First-principles data

Fe3B (space group I-42m, tetragonal), (001) biaxial strain, ε = +3% | DFT-PBEsol | a: 8.682 Å | lattice parameter c: 4.066 Å | D_calc: 7.729 g/cc | mean nearest-neighbour distance: 2.132 Å | shortest center-to-vertex distance in the B coordination polyhedron: 2.118 Å | longest center-to-vertex distance in the B coordination polyhedron: 2.185 Å; vs observed: unstrained Fe3B (tetragonal, I-4): density = 7.3 g/cm³ (theoretical density)
Hf8Ru3Pd (space group P4/mmm, tetragonal) | DFT-HSE06 | near-Fermi-level density of states (DOS, window half-width ≈ 0.4 eV): 0.673 states/eV per atom
PtNi4 (space group I4/m), +1.6% biaxial strain in the (001) plane | DFT-PBEsol | calculated band-gap energy: 0.0 eV
Sc3TaCo4 (space group P4/mmm, tetragonal) | DFT-r2SCAN | ΔHf: -0.2 eV atom⁻¹